With a collision-limit estimate on ωB97M(2)//PBE0-D3(BJ), we obtain for the gas-phase reaction Y(NiPr2)3 → Y(NiPr2)2 + NiPr2 (remark: not checked against measurements) a log10 of an upper bound on the high-pressure rate constant in s⁻¹ (200 °C) of -20.2, a log10 of an upper bound on the high-pressure rate constant in s⁻¹ (300 °C) of -13.0 and a log10 of an upper bound on the high-pressure rate constant in s⁻¹ (400 °C) of -7.9.

With HSE06-D3(BJ)//r²SCAN+rVV10, we obtain for the etch step (*O)3Si(OH) + HI(g) → (*O)3SiI + H2O(g) (HI replacing OH) on α-cristobalite SiO2(101) with 4.9 single silanols per nm² (1.63 nm² cell) (remark: r2SCAN+rVV10 missed its lab check on barriers) an activation barrier (from the adsorbed state) of 0.89 eV, a transition-state energy (relative to the separated reactants) of 0.54 eV and a reverse barrier (from the adsorbed products) of 0.83 eV.

Calculations on S substituting for Mo at the coincidence interface of tetragonal MoSi2(110) with Ti(0001) (most stable site, one solute atom per 0.71 nm², matched at 4:9 surface cells, rotated by 0.1°, Ti strained by 2.8% and 2.5%) with r²SCAN (remark: an idealized interface, with no sites tried inside the Ti) yield a shortest S-Si distance from the solute of 2.27 Å, a shortest S-Ti distance from the solute of 2.55 Å, a shortest S-Mo distance from the solute of 2.76 Å and a Voronoi volume of the S solute of 15.8 Å³.

Calculations on the reaction Mg* + 2 Cl* + CO(g) → Mg vacancy + MgCl2(CO)(g) at a top Mg atom (originally bonded to 5 Cl) on MgCl2(10-14) (1.56 nm² cell) with r²SCAN+rVV10 (remark: not checked against measurements) yield an overall reaction energy per atom removed of 2.90 eV.

Calculations on the dissociation of adsorbed N₂H₄ to adsorbed NH₂NH and H on Ru(0001) with 2.5 preadsorbed acetylacetonate ligands per nm² (1.59 nm² cell, acac: acetylacetonate) with harmonic transition-state theory on RPBE//rev-vdW-DF2 (remark: the barrier may be too high, as the path starts above the reactants' lowest state; any barrier to entering the layer is left out) yield a log10 of the reaction probability per collision from the gas (300 °C, if the layer doesn't block it) of -3.5.

Calculations on an O atom (bonded to 2 In, 1 Ga and 1 Zn; 3.20 Å from the defect) at an O vacancy (charge 0; the missing O was bonded to 2 In and 1 Zn; nearest metals In at 1.7 Å, In at 2.0 Å, Zn at 2.6 Å, Ga at 3.4 Å and Ga at 3.7 Å) in InGaZnO₄ (amorphous) with r²SCAN (remark: not checked against measurements; a learned potential made the glass; with the core hole its sign may differ) yield an initial-state O 1s binding-energy shift (relative to its element's mean in the defect-free film) of -0.03 eV and an initial-state O 1s binding-energy shift (relative to the same atom without the defect) of 0.04 eV.

Calculations on Al(N(CH₃)₂)3* + Ta(CH₃)₃Cl₂* → Al(N(CH₃)₂)3Cl* + Ta(CH₃)₃Cl* on the Al-terminated Al₃Ta(110) surface with RPBE//rev-vdW-DF2 (remark: an adsorbed state has a lower form, perhaps behind a barrier) yield an activation barrier from the separately adsorbed reactants of 1.56 eV.

With ωB97M-V//ωB97X-D3(BJ), we obtain for the reaction IrOF₂⁺(g) → IrF₂(g) + O⁺(g) (remark: not checked against measurements; includes a large, rough spin-orbit shift) a dissociation energy at 0 K of 7.11 eV.

With rev-vdW-DF2, we obtain for an adlayer of MoCp on Si-terminated tetragonal MoSi2(112) (lateral cell area: 1.65 nm²) a work function (2.4 per nm²) of 3.70 eV, a mean Bader charge per adsorbate (2.4 per nm²) of 0.15 e, a work function (3.0 per nm²) of 3.72 eV, a mean Bader charge per adsorbate (3.0 per nm²) of 0.12 e, a work function (3.6 per nm²) of 3.70 eV and a mean Bader charge per adsorbate (3.6 per nm²) of 0.11 e.

With HSE06 on r²SCAN+rVV10 geometries, we obtain for monoclinic (P21/c) Hf0.5Zr0.5O2 with Ti on 6.25% of the cation sites (clamped to the polar phase's (001) plane at +1% biaxial strain, in its own lowest orientation, one quasi-random Hf15Zr15Ti2O64 cell) (remark: not checked against measurements) a highest filled level relative to the polar Pca21 film's (aligned at the anions) of -0.04 eV and a lowest empty level relative to the polar Pca21 film's (aligned at the anions) of -0.03 eV.

Calculations on tetrakis(dimethylamido)hafnium adsorbed on a full inhibitor layer of ethanol (bound by EtOH + OH* → C2H5O* + H2O; 4.7 per nm²) on a-Ta₂O₅ with an OH site density of 4.7 sites/nm² (slab cell with a surface area of 1.27 nm²) with ωB97M-V//r²SCAN+rVV10 (remark: not checked against measurements; one patch of a glass that a learned potential made; the slab has a lower form) yield a molecular adsorption energy (negative if bound) of -1.72 eV.

With PBEsol on r²SCAN geometries, we obtain for a single K interstitial in H-free a-SiOC containing 9% C (charge state q = +1, electron chemical potential at midgap, average over the cells' most stable sites) (remark: not checked against measurements; the glass is a bond-switching model) a solution energy (against bulk K) of -2.25 eV and a solution energy (against a free K atom) of -3.17 eV.

Calculations on a C atom (in C9H24HfN3; bonded to 3 H and C; 3.2 Å above the adsorbate-free surface's top heavy atom; one of 2 alike) of the adsorbed product of the step Hf(NEtMe)4 → Hf(NEtMe)3* + NEtMe* on bare α-Al2O3(0001) (coverage 0.73 per nm²) with r²SCAN ΔSCF on r²SCAN+rVV10 geometries (remark: not checked against measurements; the product may have lower forms) yield a core-level C 1s binding-energy shift (relative to C bonded to 3 H and C in gaseous Hf(NEtMe)4) of -0.38 eV, an initial-state part of the C 1s shift (relative to C bonded to 3 H and C in gaseous Hf(NEtMe)4) of 0.44 eV and a final-state (screening) part of the C 1s shift (relative to C bonded to 3 H and C in gaseous Hf(NEtMe)4) of -0.82 eV.

Calculations on an isolated pair of neutral C and Ag atoms (lowest electronic state found, head-on collision, by centre-of-mass energy) with scalar-relativistic LDA (remark: not checked against measurements) yield a distance of closest approach (at 1 eV) of 1.440 Å, a distance of closest approach (at 3 eV) of 1.368 Å, a distance of closest approach (at 10 eV) of 1.220 Å, a distance of closest approach (at 30 eV) of 1.031 Å, a distance of closest approach (at 100 eV) of 0.808 Å and a distance of closest approach (at 300 eV) of 0.618 Å.

With r²SCAN+rVV10, we obtain for trimethoxy(propyl)silane adsorbed on bare C54-TiSi2(001) (1.57 nm² cell) (remark: not checked against measurements; a lower, reacted state exists; includes a rearrangement of the surface; the slab has a lower form) a molecular adsorption energy (negative if bound) of -2.22 eV.

Calculations on the etch step F2(g) → F (on a further Si) + F (on its neighbour Si), with the surface's Si-Si and Ge-Si parted (the first reaction of F2 near the Ge-Si back bond of (*Si)2(*SiH)GeH) on Si0.5Ge0.5(100)-(2×1), with one H on each dimer atom (at a site where one Si atom starts bonded to Si at 2.36, Si at 2.36, Si at 2.39, Ge at 2.41 Å, 1.22 nm² cell) with r²SCAN+rVV10 (remark: one random arrangement of the alloy) yield a zero-point correction to the reaction energy (from the separated reactants to the product) of 0.04 eV.